Computed values

According to HSE06 on r2SCAN geometries, a Zn atom (bonded to 4 O; 2.28 Å from the defect) at interstitial H (charge -1; as a hydroxyl; nearest metals Zn at 2.3 Å, Ga at 2.3 Å, In at 2.6 Å, Ga at 2.7 Å and Ga at 3.2 Å) in InGaZnO4 in the amorphous phase (remark: such values missed their lab check; a learned potential made the glass; it may ionize in a larger cell; metals trap two of the electrons, and in HSE06 such forms are almost never as stable as charge +1; includes a lasting rearrangement of the glass) has a ⁶⁷Zn quadrupole coupling C_Q (eQV_zz/h) of -28.6 MHz.